gaseous Ta(GeH3)Cl4⁻ (doublet, anion of: tetrachloro(germyl)tantalum) was studied in ωB97X-D3(BJ), where its Ta-Ge distance equals 2.613 Å, its shortest Ta-Cl distance (center to ligand) equals 2.331 Å, its longest Ta-Cl distance (center to ligand) equals 2.403 Å, its smallest Cl-Ta-Cl angle equals 90 degrees, its largest Cl-Ta-Cl angle equals 178 degrees and its smallest Cl-Ta-Ge angle equals 89 degrees.